Simulation summary

reaction Ir(acac)(CO)2* → Ir(acac)(CO)* + CO* on Ir(111), acac: acetylacetonate / harmonic transition-state theory on optB88-vdW//rev-vdW-DF2 (remark: the same calculation in rev-vdW-DF2 missed its lab check on barriers) / log10(k_f/s⁻¹) at 200 °C: 7.3 / log10(k_f/s⁻¹) at 300 °C: 8.1 / log10(k_f/s⁻¹) at 400 °C: 8.6 / log10 of the backward rate constant in site⁻¹ s⁻¹ at 300 °C and unit coverages: 6.8 / log10 of the reaction probability per gas-surface collision at 300 °C: 0.0